DFT results

| Formula | Method | Remark | Formation energy (against CH4(g), NH3(g), SiH4(g), HI(g) and H2(g)) [eV] |
|---|---|---|---|
| SiI2N(C(CH3)(NCH3))(CH3) adsorbed on Si-terminated IrSi(011) (axes b < a < c) | rev-vdW-DF2 | this method missed its lab check; some starts fell apart, so it may be short-lived | -0.59 |